Computed values

According to HSE06, Rb2Cd2OSeS in P-1 has a density of 4.622 g/cm3, a mean nearest-neighbour (NN) spacing of 2.509 angstrom, a unit cell dimension a of 6.931 angstrom, a cell length b of 7.460 angstrom, a c lattice constant of 8.498 angstrom and a mean bond length at the Se site for 3-fold coordination of 2.720 angstrom.
At the PET-OMat-S (machine-learned potential) level, CoFe10Mn2NiPt2 in Imm2, orthorhombic shows a mean atomic volume of 12.4 A^3/atom.
At the SG4 level, a Sn_Bi center in BiFSrZn in P4/nmm, tetragonal (1 in 8) shows a ΔE_sub of -0.07 eV.
At the r2SCAN+rVV10 level, L12 zirconium trialuminide in Pm-3m, cubic shows a DOS near EF (about ±0.4 eV) of 0.427 states/eV per atom.
At the GGA-PBEsol level, Hg substituting for In (next to 4 P) in In3Ga3P2As4 in P3m1 (1 in 9) shows a ΔE_sub of 1.12 eV.
At the DD-RSH-CAM level, Li2O4Rb2Th in C2/m, monoclinic shows a theoretical largest gap near EF of 6.920 eV and a theoretical energy gap between occupied and unoccupied states of 6.920 eV.
According to r2SCAN+D3(BJ)-ATM, an In_Tl center in AgCl6Li2Tl in R3, rhombohedral (1 in 4) has a theoretical largest gap near EF of 1.656 eV and a theoretical energy gap between occupied and unoccupied states of 1.492 eV.
According to PET-OMat-S (machine-learned potential), Al5Pd6 in Immm, orthorhombic has an enthalpy of formation of -0.81 eV per atom.